First-principles data

* Mo7OsSe16 (Cm, monoclinic): optB88-vdW D_calc 6.96 g/cm3, ΔE vs. competing phases 52 meV per atom
* LiNbO2 (P63/mmc): r²SCAN D_calc 5.75 g/cm3, ΔE vs. competing phases -117 meV per atom, cohesion energy 6.02 eV atom⁻¹
* Li2SrSiS4 (I-42m): r²SCAN D_calc 2.61 g/cm3, ΔE vs. competing phases -25 meV per atom, cohesion energy 4.26 eV atom⁻¹; vs experiment: density 2.661 g/cm³ (tetragonal, X-ray density)
* GaBiCa2O6 (P2_1/c, monoclinic): r²SCAN D_calc 6.21 g/cm3, ΔE vs. competing phases 8 meV per atom, cohesion energy 4.84 eV atom⁻¹
* Al5Cu3Sr (Cmcm, orthorhombic): r²SCAN D_calc 4.32 g/cm3, ΔE vs. competing phases 50 meV per atom, cohesion energy 3.78 eV atom⁻¹, electronic density of states at the Fermi level N(EF) 0.30 per eV per atom
* AlFeSr2O6 (P4/mmm, tetragonal): r²SCAN D_calc 5.38 g/cm3, ΔE vs. competing phases 19 meV per atom, cohesion energy 5.49 eV atom⁻¹, electronic density of states at the Fermi level N(EF) 0.24 per eV per atom
* La2Rh4Zn3 (Cmce): r²SCAN D_calc 9.13 g/cm3, ΔE vs. competing phases 42 meV per atom, cohesion energy 4.42 eV atom⁻¹, electronic density of states at the Fermi level N(EF) 0.39 per eV per atom
* SnMgAsP (Cc, monoclinic): r²SCAN D_calc 3.93 g/cm3, ΔE vs. competing phases 2 meV per atom, cohesion energy 3.22 eV atom⁻¹